Calculated properties

- Y2Ni3TlGe4 (#115): HSE06 calculated VBM–CBM gap 0.00 eV
- IrSnS4 (#10): rVV10 calculated VBM–CBM gap 0.00 eV
- FePd5Sb (#123), -2.25% uniaxial strain along [110], other dimensions held: HSE06 calculated VBM–CBM gap 0.00 eV
- MnPt3O8 (R-3m): ωB97X calculated VBM–CBM gap 7.50 eV